| crystal | space group | theory | result |
|---|---|---|---|
| Ti5GeC2N2 | R-3m, #166 | r²SCAN, for its lowest face | surface energy 1.50 J/m²; work function 3.54 eV |
| Mg3ZnTe4 | I-42m, #121 | r²SCAN+rVV10 | volume 32.0 Å³/atom |
| Ga4SnGeS2 | I-4, #82 | r²SCAN | density 4.71 g/cm³; energy above competing phases 73 meV/atom; cohesive energy 3.35 eV/atom |
| Mn2C | Pnnm, #58 | r²SCAN | net magnetic moment 1.77 μB/atom |